Relaxed structures from a DFT study of Os on Mo's site at the 1/2⟨111⟩ 71° mixed dislocation in Mo (Im-3m)

They can include metastable forms and reference structures, such as a clean host or a free molecule. Learned potentials proposed many of the starting structures, and made any amorphous part.

The defect in the dipole's cell (Mo608Os), relaxed in PBEsol with the first 426 atoms held:
609
Lattice="37.2058 0 -0.4518 1.2365 31.0146 0.4354 0 0 8.1315" pbc="T T T"
Mo 36.503 13.11 -0.17
Mo 32.739 15.192 -0.154
Mo 25.064 1.937 -0.149
Mo 32.927 1.933 -0.083
Mo 28.993 4.07 -0.117
Mo 36.82 4.25 -0.085
Mo 21.181 4.267 -0.144
Mo 25.13 6.333 -0.12
Mo 32.86 6.316 -0.112
Mo 17.371 6.608 -0.111
Mo 28.992 8.49 -0.117
Mo 36.648 8.634 -0.127
Mo 21.357 8.67 -0.1
Mo 32.789 10.741 -0.128
Mo 25.204 10.775 -0.101
Mo 28.992 12.929 -0.115
Mo 21.506 13.174 -0.055
Mo 25.257 15.262 -0.067
Mo 13.905 9.036 0.001
Mo 17.725 11.089 -0.047
Mo 21.602 17.72 0.013
Mo 25.364 19.785 -0.009
Mo 10.41 11.468 0.111
Mo 25.914 24.302 0.098
Mo 22.092 26.64 0.133
Mo 6.924 9.01 0.228
Mo 2.95 15.581 0.2
Mo 26.207 28.594 0.22
Mo 22.271 30.952 0.219
Mo 3.434 6.584 0.337
Mo 3.089 11.046 0.273
Mo 30.236 26.26 0.323
Mo 30.23 30.675 0.32
Mo 3.693 2.279 0.429
Mo 7.634 4.643 0.438
Mo 34.261 28.602 0.422
Mo 38.205 30.953 0.424
Mo 34.562 24.32 0.545
Mo 11.747 2.535 0.604
Mo 19.779 2.158 0.719
Mo 15.888 4.507 0.737
Mo 11.963 6.821 0.708
Mo 35.222 15.301 0.719
Mo 35.098 19.82 0.652
Mo 31.366 21.813 0.748
Mo 27.685 1.873 0.775
Mo 35.569 2.031 0.842
Mo 31.592 4.093 0.797
Mo 23.794 4.17 0.767
Mo 27.705 6.286 0.785
Mo 35.445 6.386 0.794
Mo 19.969 6.503 0.786
Mo 31.546 8.502 0.784
Mo 23.896 8.584 0.795
Mo 16.336 8.886 0.841
Mo 27.727 10.72 0.792
Mo 35.31 10.815 0.764
Mo 20.198 10.967 0.831
Mo 31.505 12.939 0.774
Mo 23.987 13.062 0.827
Mo 27.742 15.172 0.808
Mo 31.481 17.376 0.753
Mo 27.792 19.628 0.838
Mo 20.321 15.509 0.894
Mo 24.059 17.587 0.887
Mo 24.305 22.133 0.948
Mo 9.275 9.206 1.041
Mo 12.848 11.391 0.952
Mo 1.182 26.657 0.961
Mo 5.542 11.198 1.137
Mo 1.664 17.777 1.082
Mo 28.678 24.198 1.081
Mo 24.753 26.512 1.052
Mo 20.862 28.861 1.069
Mo 24.936 30.825 1.146
Mo 6.079 6.699 1.244
Mo 1.978 8.735 1.219
Mo 1.771 13.242 1.159
Mo 28.894 28.484 1.185
Mo 2.253 4.361 1.279
Mo 32.871 30.719 1.268
Mo 2.436 0.066 1.365
Mo 6.379 2.417 1.367
Mo 33.007 26.376 1.351
Mo 36.948 28.74 1.36
Mo 10.405 4.759 1.465
Mo 37.551 19.973 1.516
Mo 37.207 24.435 1.452
Mo 18.37 0.067 1.57
Mo 22.428 2.039 1.639
Mo 14.434 2.425 1.569
Mo 37.691 15.438 1.589
Mo 33.953 17.482 1.607
Mo 33.717 22.009 1.561
Mo 30.302 1.872 1.702
Mo 26.396 4.1 1.68
Mo 34.199 4.157 1.712
Mo 18.549 4.379 1.656
Mo 30.28 6.28 1.691
Mo 22.553 6.41 1.687
Mo 14.726 6.717 1.691
Mo 26.442 8.519 1.693
Mo 34.1 8.553 1.686
Mo 18.83 8.77 1.719
Mo 30.258 10.707 1.687
Mo 22.694 10.862 1.719
Mo 26.483 12.975 1.71
Mo 34.012 13.005 1.66
Mo 30.241 15.144 1.683
Mo 30.231 19.551 1.678
Mo 15.277 11.234 1.798
Mo 19.039 13.299 1.776
Mo 22.786 15.382 1.77
Mo 26.517 17.452 1.752
Mo 22.916 19.93 1.836
Mo 26.736 21.983 1.788
Mo 11.562 9.219 1.891
Mo 23.269 24.411 1.9
Mo 7.973 11.368 1.982
Mo 4.231 13.387 2.03
Mo 27.464 26.366 2.005
Mo 23.527 28.731 1.992
Mo 0.83 6.478 2.149
Mo 4.482 8.855 2.097
Mo 0.609 10.919 2.105
Mo 27.591 30.718 2.084
Mo 1.02 2.149 2.216
Mo 4.919 4.491 2.198
Mo 8.834 6.815 2.218
Mo 31.571 28.487 2.169
Mo 35.532 30.827 2.206
Mo 9.07 2.532 2.331
Mo 31.807 24.203 2.282
Mo 35.722 26.528 2.302
Mo 36.159 22.164 2.403
Mo 17.114 2.289 2.507
Mo 13.177 4.653 2.495
Mo 36.503 13.11 2.54
Mo 36.41 17.632 2.47
Mo 32.668 19.651 2.517
Mo 25.064 1.937 2.562
Mo 32.927 1.933 2.628
Mo 28.993 4.07 2.593
Mo 36.82 4.25 2.625
Mo 21.181 4.267 2.567
Mo 25.13 6.333 2.59
Mo 32.86 6.316 2.599
Mo 17.371 6.608 2.6
Mo 28.992 8.49 2.594
Mo 36.648 8.634 2.584
Mo 21.357 8.67 2.61
Mo 32.789 10.741 2.583
Mo 25.204 10.775 2.61
Mo 28.992 12.929 2.596
Mo 32.739 15.192 2.556
Mo 25.257 15.262 2.644
Mo 28.991 17.365 2.607
Mo 29.079 21.8 2.609
Mo 13.905 9.036 2.712
Mo 17.725 11.089 2.663
Mo 21.506 13.174 2.656
Mo 21.602 17.72 2.723
Mo 25.364 19.785 2.702
Mo 2.414 28.87 2.735
Mo 10.41 11.467 2.822
Mo 25.915 24.302 2.808
Mo 22.092 26.64 2.843
Mo 6.924 9.01 2.939
Mo 2.95 15.581 2.911
Mo 26.207 28.594 2.931
Mo 22.271 30.952 2.93
Mo 3.434 6.584 3.047
Mo 3.089 11.046 2.983
Mo 30.236 26.26 3.034
Mo 30.23 30.675 3.031
Mo 3.693 2.279 3.139
Mo 7.634 4.643 3.148
Mo 34.261 28.602 3.132
Mo 38.205 30.953 3.135
Mo 11.747 2.535 3.315
Mo 34.562 24.32 3.256
Mo 19.779 2.158 3.43
Mo 15.888 4.507 3.448
Mo 11.963 6.821 3.419
Mo 35.222 15.301 3.429
Mo 35.098 19.82 3.363
Mo 27.685 1.873 3.485
Mo 31.592 4.093 3.508
Mo 23.794 4.17 3.477
Mo 27.705 6.286 3.495
Mo 35.445 6.386 3.505
Mo 19.969 6.503 3.497
Mo 31.546 8.502 3.495
Mo 23.896 8.584 3.505
Mo 27.727 10.72 3.502
Mo 35.31 10.815 3.475
Mo 20.198 10.967 3.542
Mo 31.505 12.939 3.485
Mo 23.987 13.062 3.537
Mo 27.742 15.172 3.518
Mo 31.481 17.376 3.464
Mo 27.792 19.628 3.548
Mo 31.366 21.813 3.458
Mo 35.569 2.031 3.553
Mo 16.336 8.886 3.552
Mo 20.321 15.509 3.605
Mo 24.059 17.587 3.598
Mo 12.848 11.391 3.662
Mo 24.305 22.133 3.658
Mo 1.182 26.657 3.671
Mo 9.274 9.205 3.752
Mo 5.542 11.198 3.848
Mo 1.664 17.777 3.792
Mo 28.677 24.197 3.791
Mo 24.753 26.512 3.762
Mo 20.862 28.861 3.78
Mo 1.978 8.735 3.929
Mo 1.771 13.242 3.869
Mo 28.894 28.484 3.895
Mo 24.936 30.825 3.857
Mo 2.253 4.361 3.99
Mo 6.079 6.699 3.954
Mo 32.871 30.719 3.978
Mo 2.436 0.066 4.075
Mo 6.379 2.417 4.078
Mo 33.007 26.376 4.062
Mo 36.948 28.74 4.071
Mo 10.405 4.759 4.176
Mo 37.551 19.973 4.227
Mo 37.207 24.435 4.163
Mo 18.37 0.067 4.28
Mo 22.428 2.039 4.349
Mo 14.434 2.425 4.279
Mo 37.691 15.438 4.299
Mo 33.953 17.482 4.318
Mo 33.717 22.009 4.271
Mo 30.302 1.872 4.413
Mo 26.396 4.1 4.39
Mo 34.199 4.157 4.423
Mo 18.549 4.379 4.367
Mo 30.28 6.28 4.402
Mo 22.553 6.41 4.398
Mo 14.726 6.717 4.402
Mo 26.442 8.519 4.404
Mo 34.1 8.553 4.396
Mo 18.83 8.77 4.429
Mo 30.258 10.707 4.397
Mo 22.694 10.862 4.429
Mo 26.483 12.975 4.42
Mo 34.012 13.005 4.37
Mo 30.241 15.144 4.393
Mo 30.231 19.551 4.388
Mo 15.277 11.234 4.509
Mo 19.039 13.299 4.487
Mo 22.786 15.382 4.48
Mo 26.517 17.452 4.462
Mo 22.916 19.93 4.547
Mo 26.736 21.983 4.498
Mo 11.562 9.219 4.602
Mo 23.269 24.411 4.61
Mo 7.973 11.368 4.693
Mo 4.231 13.387 4.741
Mo 27.464 26.366 4.715
Mo 23.527 28.731 4.703
Mo 4.482 8.855 4.808
Mo 0.609 10.919 4.816
Mo 27.591 30.718 4.794
Mo 1.02 2.149 4.926
Mo 4.919 4.491 4.909
Mo 0.83 6.478 4.86
Mo 8.834 6.815 4.928
Mo 31.571 28.487 4.879
Mo 35.532 30.827 4.917
Mo 9.07 2.532 5.041
Mo 31.806 24.204 4.992
Mo 35.722 26.528 5.012
Mo 36.159 22.164 5.113
Mo 17.114 2.289 5.218
Mo 13.177 4.653 5.205
Mo 36.41 17.632 5.18
Mo 32.668 19.651 5.228
Mo 25.064 1.937 5.272
Mo 32.927 1.933 5.338
Mo 28.993 4.07 5.304
Mo 36.82 4.25 5.336
Mo 21.181 4.267 5.277
Mo 25.13 6.333 5.301
Mo 32.86 6.316 5.309
Mo 17.371 6.608 5.31
Mo 28.992 8.49 5.304
Mo 36.648 8.634 5.294
Mo 21.357 8.67 5.321
Mo 32.788 10.741 5.293
Mo 25.204 10.775 5.32
Mo 28.992 12.929 5.307
Mo 36.503 13.11 5.251
Mo 32.739 15.192 5.267
Mo 28.991 17.365 5.318
Mo 29.079 21.8 5.319
Mo 13.905 9.036 5.422
Mo 17.725 11.089 5.374
Mo 21.506 13.174 5.366
Mo 25.257 15.262 5.354
Mo 21.602 17.721 5.434
Mo 25.364 19.785 5.412
Mo 2.414 28.87 5.445
Mo 10.41 11.467 5.532
Mo 25.914 24.302 5.519
Mo 6.924 9.01 5.649
Mo 2.95 15.581 5.621
Mo 22.092 26.64 5.554
Mo 26.207 28.594 5.641
Mo 22.271 30.952 5.64
Mo 3.089 11.046 5.694
Mo 30.235 26.26 5.744
Mo 30.23 30.675 5.741
Mo 3.693 2.279 5.85
Mo 3.434 6.584 5.758
Mo 34.261 28.602 5.843
Mo 38.205 30.953 5.845
Mo 7.634 4.642 5.859
Mo 11.747 2.535 6.025
Mo 34.561 24.32 5.966
Mo 19.779 2.158 6.14
Mo 11.963 6.821 6.129
Mo 35.222 15.301 6.14
Mo 35.098 19.82 6.073
Mo 27.685 1.873 6.196
Mo 31.592 4.093 6.218
Mo 23.794 4.17 6.188
Mo 15.888 4.507 6.158
Mo 27.705 6.286 6.206
Mo 35.445 6.386 6.215
Mo 19.969 6.503 6.207
Mo 31.546 8.502 6.205
Mo 23.896 8.584 6.216
Mo 27.727 10.72 6.213
Mo 35.31 10.815 6.185
Mo 31.505 12.939 6.195
Mo 23.987 13.062 6.248
Mo 27.742 15.172 6.229
Mo 31.481 17.376 6.174
Mo 31.366 21.813 6.169
Mo 35.569 2.031 6.263
Mo 16.336 8.886 6.262
Mo 20.198 10.967 6.252
Mo 20.321 15.509 6.315
Mo 24.059 17.587 6.308
Mo 27.792 19.628 6.259
Mo 12.848 11.39 6.373
Mo 24.305 22.133 6.369
Mo 1.182 26.657 6.382
Mo 9.274 9.206 6.463
Mo 1.664 17.777 6.503
Mo 28.677 24.197 6.502
Mo 24.753 26.512 6.473
Mo 20.862 28.861 6.49
Mo 1.978 8.735 6.64
Mo 5.542 11.198 6.558
Mo 1.771 13.242 6.58
Mo 28.894 28.484 6.606
Mo 24.936 30.826 6.567
Mo 2.253 4.361 6.7
Mo 6.079 6.699 6.665
Mo 32.871 30.719 6.689
Mo 2.436 0.066 6.786
Mo 6.379 2.417 6.789
Mo 33.007 26.376 6.772
Mo 36.948 28.74 6.781
Mo 10.405 4.758 6.887
Mo 37.551 19.973 6.937
Mo 37.207 24.435 6.873
Mo 18.37 0.067 6.991
Mo 14.434 2.425 6.99
Mo 37.691 15.438 7.009
Mo 33.953 17.482 7.028
Mo 33.717 22.009 6.981
Mo 30.302 1.872 7.124
Mo 22.428 2.039 7.06
Mo 26.396 4.1 7.101
Mo 34.199 4.157 7.134
Mo 18.549 4.379 7.078
Mo 30.28 6.28 7.113
Mo 22.553 6.41 7.109
Mo 14.726 6.717 7.113
Mo 26.442 8.519 7.115
Mo 34.1 8.553 7.107
Mo 18.83 8.77 7.14
Mo 30.258 10.707 7.108
Mo 22.694 10.862 7.14
Mo 26.483 12.975 7.131
Mo 34.012 13.005 7.081
Mo 30.241 15.144 7.104
Mo 30.231 19.551 7.098
Mo 15.277 11.234 7.22
Mo 19.039 13.299 7.198
Mo 22.786 15.382 7.191
Mo 26.517 17.452 7.172
Mo 26.736 21.983 7.208
Mo 11.562 9.219 7.313
Mo 22.916 19.93 7.257
Mo 23.269 24.411 7.32
Mo 7.973 11.368 7.404
Mo 27.464 26.366 7.425
Mo 23.527 28.731 7.413
Mo 4.482 8.855 7.519
Mo 0.609 10.919 7.527
Mo 4.231 13.387 7.452
Mo 27.591 30.718 7.504
Mo 1.02 2.149 7.637
Mo 4.919 4.491 7.62
Mo 0.83 6.478 7.571
Mo 8.834 6.815 7.639
Mo 31.571 28.487 7.589
Mo 35.532 30.827 7.627
Mo 31.807 24.204 7.702
Mo 35.722 26.528 7.722
Mo 9.07 2.532 7.752
Mo 36.159 22.164 7.823
Mo 17.114 2.289 7.929
Mo 13.177 4.653 7.916
Mo 36.41 17.632 7.89
Mo 32.668 19.651 7.938
Mo 28.991 17.365 8.028
Mo 29.078 21.8 8.029
Mo 2.414 28.87 8.156
Mo 14.124 13.567 0.037
Mo 17.855 15.637 0.018
Mo 10.4 15.876 0.106
Mo 21.81 22.249 0.07
Mo 6.689 13.537 0.182
Mo 7.77 0.299 0.521
Mo 15.705 0.193 0.642
Mo 16.581 13.433 0.902
Mo 5.073 28.986 0.947
Mo 9.161 13.643 1.036
Mo 12.898 15.848 0.98
Mo 16.654 17.957 0.961
Mo 9.138 18.082 1.017
Mo 20.442 20.052 0.958
Mo 5.333 20.204 1.024
Mo 12.92 20.289 0.994
Mo 1.458 22.284 1.022
Mo 16.743 22.435 0.996
Mo 9.082 22.518 1
Mo 20.671 24.515 1.003
Mo 5.198 24.632 0.994
Mo 12.942 24.744 0.998
Mo 16.846 26.848 1.021
Mo 9.051 26.923 0.993
Mo 12.955 29.144 1.013
Mo 5.419 15.718 1.071
Mo 10.411 0.343 1.469
Mo 19.135 17.845 1.843
Mo 11.65 13.654 1.893
Mo 7.902 15.826 1.943
Mo 15.385 15.756 1.855
Mo 11.65 18.094 1.903
Mo 15.434 20.245 1.889
Mo 7.856 20.279 1.917
Mo 19.285 22.349 1.889
Mo 3.993 22.384 1.915
Os 11.649 22.529 1.903
Mo 7.784 24.7 1.9
Mo 15.508 24.683 1.909
Mo 3.822 26.768 1.873
Mo 19.46 26.752 1.932
Mo 11.648 26.944 1.905
Mo 7.714 29.086 1.871
Mo 15.577 29.082 1.937
Mo 4.139 17.908 1.959
Mo 5.11 0.191 2.293
Mo 13.05 0.3 2.416
Mo 14.124 13.568 2.748
Mo 17.855 15.638 2.729
Mo 10.4 15.876 2.817
Mo 6.63 18.015 2.84
Mo 14.157 18.047 2.787
Mo 2.827 20.1 2.846
Mo 17.946 20.157 2.78
Mo 10.377 20.301 2.815
Mo 21.81 22.249 2.781
Mo 6.544 22.465 2.811
Mo 14.212 22.5 2.809
Mo 2.606 24.541 2.802
Mo 18.087 24.609 2.812
Mo 10.356 24.749 2.812
Mo 6.443 26.861 2.787
Mo 14.243 26.916 2.817
Mo 10.34 29.145 2.797
Mo 6.689 13.537 2.893
Mo 18.212 28.979 2.859
Mo 7.77 0.3 3.232
Mo 15.705 0.193 3.353
Mo 16.581 13.433 3.612
Mo 9.16 13.643 3.747
Mo 12.899 15.848 3.691
Mo 16.653 17.958 3.672
Mo 9.133 18.073 3.729
Mo 20.443 20.052 3.668
Mo 5.333 20.204 3.735
Mo 12.904 20.317 3.694
Mo 1.458 22.284 3.732
Mo 16.753 22.435 3.709
Mo 9.117 22.517 3.7
Mo 20.672 24.515 3.713
Mo 5.198 24.631 3.704
Mo 12.924 24.712 3.698
Mo 16.846 26.848 3.731
Mo 9.046 26.932 3.706
Mo 5.072 28.987 3.657
Mo 12.955 29.143 3.723
Mo 5.419 15.718 3.781
Mo 10.41 0.343 4.179
Mo 11.65 13.654 4.603
Mo 15.384 15.758 4.565
Mo 19.135 17.845 4.553
Mo 11.648 18.093 4.612
Mo 15.435 20.246 4.599
Mo 7.856 20.278 4.626
Mo 19.28 22.349 4.6
Mo 3.995 22.384 4.625
Mo 11.649 22.528 4.619
Mo 7.784 24.701 4.609
Mo 15.509 24.683 4.618
Mo 3.822 26.769 4.584
Mo 19.46 26.751 4.642
Mo 11.648 26.945 4.615
Mo 7.717 29.083 4.583
Mo 15.576 29.08 4.647
Mo 7.904 15.829 4.654
Mo 4.139 17.908 4.67
Mo 5.11 0.191 5.004
Mo 13.05 0.3 5.126
Mo 17.855 15.638 5.439
Mo 14.124 13.568 5.458
Mo 10.4 15.875 5.529
Mo 14.153 18.053 5.494
Mo 17.947 20.157 5.492
Mo 10.386 20.314 5.522
Mo 21.81 22.249 5.491
Mo 6.552 22.465 5.518
Mo 14.195 22.5 5.516
Mo 2.606 24.54 5.512
Mo 18.088 24.609 5.524
Mo 10.363 24.735 5.517
Mo 6.442 26.861 5.498
Mo 14.239 26.909 5.523
Mo 10.34 29.146 5.508
Mo 6.689 13.537 5.603
Mo 6.63 18.015 5.552
Mo 2.827 20.1 5.556
Mo 18.212 28.979 5.57
Mo 7.77 0.299 5.942
Mo 15.705 0.193 6.063
Mo 16.581 13.433 6.323
Mo 12.898 15.847 6.4
Mo 16.654 17.957 6.381
Mo 9.142 18.089 6.442
Mo 20.442 20.052 6.379
Mo 5.332 20.204 6.444
Mo 12.912 20.302 6.419
Mo 1.458 22.284 6.443
Mo 16.735 22.435 6.421
Mo 9.099 22.516 6.426
Mo 20.671 24.515 6.424
Mo 5.197 24.632 6.414
Mo 12.934 24.729 6.425
Mo 16.847 26.848 6.441
Mo 9.056 26.917 6.418
Mo 5.073 28.986 6.368
Mo 12.955 29.144 6.433
Mo 9.161 13.643 6.457
Mo 5.42 15.719 6.491
Mo 10.411 0.343 6.89
Mo 11.65 13.654 7.314
Mo 15.383 15.759 7.275
Mo 19.135 17.845 7.264
Mo 11.651 18.093 7.326
Mo 15.434 20.244 7.312
Mo 7.855 20.28 7.339
Mo 19.282 22.349 7.31
Mo 3.997 22.384 7.335
Mo 11.649 22.529 7.322
Mo 7.783 24.7 7.322
Mo 15.508 24.685 7.331
Mo 3.822 26.768 7.295
Mo 11.649 26.945 7.327
Mo 7.716 29.084 7.293
Mo 7.903 15.828 7.364
Mo 4.139 17.909 7.38
Mo 19.459 26.752 7.353
Mo 15.575 29.078 7.357
Mo 5.109 0.192 7.714
Mo 13.05 0.301 7.836
Mo 14.162 18.036 8.206
Mo 17.946 20.158 8.201
Mo 10.394 20.331 8.248
Mo 6.534 22.465 8.23
Mo 14.178 22.5 8.241
Mo 2.605 24.54 8.223
Mo 18.087 24.608 8.233
Mo 10.372 24.719 8.243
Mo 6.443 26.861 8.208
Mo 14.249 26.925 8.236
Mo 10.34 29.145 8.218
Mo 6.631 18.015 8.261
Mo 2.826 20.1 8.267
Mo 18.213 28.98 8.28
